DFT results

orthorhombic Ba₂Cu₂SO₃ [Fmmm] / HSE / bulk elastic modulus 84 GPa
cubic Ir₇Pt [Fm3̄m], neutral iridium on the platinum site, cell size N_atoms = 32 / r²SCAN / mean outward displacement of first-shell atoms from the defect site -0.023 Å / maximum atomic displacement in the host lattice 0.023 Å
monoclinic MgPb₃S₃Se [Cm], (010) surface plane, film 4.1 angstroms in thickness / r²SCAN / valence band maximum below the vacuum level 5.22 eV
cubic PtGaGe [F4̄3m] / HSE12s+SOC / DOS near EF (about ±0.2 eV) 0.270 states/eV per atom / average electron speed at the Fermi level 10.57 10⁵ m/s
NaLiBe2P2 [P-3m1], (11-20) surface, 9.1 Å film / DFT-LDA (remark: doubtful: it includes the strain energy of another functional's geometry) / surface energy σ 0.84 J m⁻²
L12 AuCu₃ [Pm3̄m], hafnium on the gold site, 1 in every 8 substituted / r²SCAN / unit-cell edge length a 3.746 Å / average of the 12 shortest interatomic distances from the doping site 2.664 Å / volumetric strain based on volume per atom 0.767 %
LaScTiIr2 [I-4m2], Zr substituting for Sc, 1 in 5 / AM05 (remark: doubtful: it includes the strain energy of another functional's geometry) / energy of substitution 0.09 eV
hexagonal Pt₂B [P6₃/mmc], scandium on the platinum site, 1 in every 16 substituted / r²SCAN / DOS near EF (about ±0.4 eV) 0.360 states/eV per atom
CdFeC2O6 [R-3], B substituting for C, 1 in 8 / r²SCAN (remark: doubtful) / energy of substitution -4.38 eV
trigonal Hf₃TiP₄ [P3m1], (112̄0) surface plane, film 3.6 angstroms in thickness / GGA-PBEsol / DOS near EF (about ±0.2 eV) 0.468 states/eV per atom
triclinic InAlGaAs₂Sb [P1] / r²SCAN / enthalpy of formation -0.39 eV atom⁻¹
orthorhombic LaYSc₂O₆ [Pmn2₁] / r²SCAN / calculated smallest direct gap 4.742 eV